Calculated properties

Formula & Symmetry & Case & Functional & Remark & Average DOS within approximately ±0.2 eV of the Fermi level [states/eV per atom] & DOS spin polarization near E$_{F}$ [%] & Largest local magnetic moment (spin contribution) [μB] \\
\hline
Mn2Pd6Ag & C2/m & (100) surface, 4.1 Å film & r²SCAN & not the ground state & 0.556 & -33.87 & 4.357 \\